Computed values

## lanthanum yttrium lithium oxide (La₂YLi₃O₆) (C2/m)
PBEsol results
mean Li-site bond distance (CN = 2): 1.782 Å